First-principles data

Q: What does r2SCAN give for Li₅Pt₂H₁₂ [R3̄m]?
A: The H s partial density of states at the Fermi level is 0.044 per eV per atom of any kind.